With transition-state theory on ωB97M-V//r2SCAN+rVV10, we obtain for NH3 adsorbed on a full inhibitor layer of (dimethylamino)trimethylsilane (bound by SiMe3(NMe2) + H* → SiC3H9* + C2H7N; 0.7 per nm²) on methylated amorphous SiO2 (a model of SiOCH), with 2.8 Si-CH3 and 1.4 OH per nm² (1.45 nm² cell) (remark: r2SCAN+rVV10 missed its lab check on layers' densities and losses; one patch of a glass that a learned potential made; the slab may have a lower form) an Arrhenius E_des for intact molecular desorption at 250 °C of 0.25 eV, a log10[k_des,mol (s⁻¹)] at 150 °C of 11.1, a log10[k_des,mol (s⁻¹)] at 250 °C of 11.7, a log10[k_des,mol (s⁻¹)] at 350 °C of 12.0 and a log10[k_des,mol (s⁻¹)] at 450 °C of 12.3.

With transition-state theory on r2SCAN+rVV10, we obtain for MoCl5 adsorbed on a full inhibitor layer of 1,2-ethanedithiol (bound by ethanedithiol → C2H4* + 2 S* + H2; 2.0 per nm²) on bare W(110) surface (1.48 nm² periodic slab model) (remark: not checked against measurements; with estimated vibrations) an Arrhenius E_des for intact molecular desorption at 400 °C of 1.30 eV, a log10 of the frequency factor for molecular desorption in s⁻¹ at 400 °C of 18.7, a log10[k_des,mol (s⁻¹)] at 250 °C of 6.2, a log10[k_des,mol (s⁻¹)] at 400 °C of 9.0 and a log10[k_des,mol (s⁻¹)] at 550 °C of 10.7.

Calculations on RuO4 adsorbed on a full inhibitor layer of trichloro(propyl)silane (bound by Si(nPr)Cl3 + H* → SiC3H7Cl2* + HCl; 2.6 per nm²) on amorphous Si3N4 surface with 4.3 NH2 nm⁻² and 4.3 NH nm⁻² (1.16 nm² periodic slab model) with transition-state theory on HSE06-D3(BJ)//r2SCAN+rVV10 (remark: not checked against measurements; one patch of a glass that a learned potential made; the slab has a lower form; with estimated vibrations) yield an Arrhenius E_des for intact molecular desorption at 250 °C of 0.29 eV, a log10[k_des,mol (s⁻¹)] at 150 °C of 12.0, a log10[k_des,mol (s⁻¹)] at 250 °C of 12.6 and a log10[k_des,mol (s⁻¹)] at 350 °C of 13.1.

Calculations on trimethylaluminium adsorbed on bare Ru(0001) surface (1.01 nm² periodic slab model) with transition-state theory on r2SCAN+rVV10 yield an Arrhenius E_des for intact molecular desorption at 250 °C of 2.25 eV, a log10 of the frequency factor for molecular desorption in s⁻¹ at 250 °C of 19.2, a log10[k_des,mol (s⁻¹)] at 150 °C of -7.6, a log10[k_des,mol (s⁻¹)] at 250 °C of -2.5, a log10[k_des,mol (s⁻¹)] at 350 °C of 1.0 and a log10[k_des,mol (s⁻¹)] at 450 °C of 3.4.

With transition-state theory on r2SCAN+rVV10, we obtain for Mo(CO)6 adsorbed on a full inhibitor layer of butanoic acid (bound by nPrCOOH + OH* → C4H7O2* + H2O; 4.5 per nm²), less one molecule per cell, on amorphous Al2O3 with 7.2 OH per nm² (1.11 nm² cell) (remark: not checked against measurements; one patch of a glass that a learned potential made; the reference layer relaxed to a lower form; the slab has a lower form; with estimated vibrations) an Arrhenius E_des for intact molecular desorption at 250 °C of 0.78 eV, a log10 of the frequency factor for molecular desorption in s⁻¹ at 250 °C of 16.4, a log10[k_des,mol (s⁻¹)] at 150 °C of 7.1, a log10[k_des,mol (s⁻¹)] at 250 °C of 8.9 and a log10[k_des,mol (s⁻¹)] at 350 °C of 10.1.